{"formula": "CoAgC2", "sg": "Amm2, #38", "xc": "DFT (PBE)", "formation energy [eV per atom]": 0.7}
{"formula": "NbWO5", "sg": "I4mm, #107", "xc": "DFT (PBE)", "remark": "doubtful: it includes the strain energy of another functional's geometry", "formation energy [eV per atom]": -2.3}
{"formula": "GeSb2Se2Te2", "sg": "I-4m2, #119", "xc": "MS2", "remark": "doubtful: it includes the strain energy of another functional's geometry", "formation energy [eV per atom]": -0.1}
{"formula": "HfZrNbN3", "sg": "I4mm, #107", "xc": "rSCAN", "remark": "doubtful: it includes the strain energy of another functional's geometry", "formation energy [eV per atom]": -1.8}
{"formula": "KScHf2O6", "sg": "Amm2, #38", "xc": "DFT (r2SCAN)", "remark": "doubtful: it includes the strain energy of another functional's geometry", "formation energy [eV per atom]": -3.4}
{"formula": "InB5N5P", "sg": "Cm, #8", "xc": "r²SCAN+D3(BJ)", "remark": "doubtful: it includes the strain energy of another functional's geometry", "formation energy [eV per atom]": -0.9}
{"formula": "Ge3C", "sg": "P-3m1, #164", "xc": "AM05", "formation energy [eV per atom]": 0.5}
{"formula": "2H-CuAlO2", "sg": "P63/mmc", "xc": "PW91", "formation energy [eV per atom]": -2.1}
{"formula": "Y2ScInN4", "sg": "R3m", "xc": "DFT (PBEsol)", "formation energy [eV per atom]": -1.4}
{"formula": "Sc5YN6", "sg": "C2/m, #12", "xc": "DFT (PBEsol)", "formation energy [eV per atom]": -2.0}
{"formula": "TiMoTe4", "case": "two-dimensional crystal", "xc": "DFT (PBEsol)", "remark": "doubtful: it includes the strain energy of another functional's geometry", "formation energy [eV per atom]": -0.3}
{"formula": "In2S", "sg": "Pn-3m, #224", "xc": "PET-OMAD-S (machine-learned potential)", "formation energy [eV per atom]": 0.3}
{"formula": "Sb3AsS3", "sg": "R3m, #160", "xc": "DFT (PBEsol)", "formation energy [eV per atom]": -0.1}
{"formula": "TiTaCSi", "sg": "R3m, #160", "xc": "SevenNet-l3i5 (machine-learned potential)", "formation energy [eV per atom]": -0.7}
{"formula": "Pb8S3Se5", "sg": "Pmm2, #25", "xc": "DFT-LDA", "remark": "doubtful: it includes the strain energy of another functional's geometry", "formation energy [eV per atom]": -0.5}
{"formula": "Ga5BN4As2", "sg": "P3m1, #156", "xc": "optB88-vdW", "formation energy [eV per atom]": -0.3}
{"formula": "PbTeO3", "sg": "P21/m, #11", "xc": "SevenNet-l3i5 (machine-learned potential)", "formation energy [eV per atom]": -1.1}
{"formula": "InBiOTe", "sg": "P4/nmm, #129", "xc": "SevenNet-l3i5 (machine-learned potential)", "formation energy [eV per atom]": -0.5}
{"formula": "Sr2ZrPbO6", "sg": "P4/mmm, #123", "xc": "DFT (PBE)", "formation energy [eV per atom]": -2.4}
{"formula": "Tl2Ga2Se3Te", "sg": "R3m, #160", "xc": "optB88-vdW", "remark": "doubtful: it includes the strain energy of another functional's geometry", "formation energy [eV per atom]": -0.3}
{"formula": "InBAlN3", "sg": "P3m1, #156", "xc": "BLYP", "remark": "doubtful: it includes the strain energy of another functional's geometry", "formation energy [eV per atom]": -0.5}
{"formula": "SnGeO2S2", "sg": "Cmmm, #65", "xc": "DFT-LDA", "formation energy [eV per atom]": -0.9}
{"formula": "MoWS2Se2", "sg": "P-6m2, #187", "xc": "DFT (PBE)", "remark": "doubtful: it includes the strain energy of another functional's geometry", "formation energy [eV per atom]": -0.7}
{"formula": "Pb3SnTe4", "sg": "P4/mmm, #123", "xc": "DFT (r2SCAN)", "formation energy [eV per atom]": -0.4}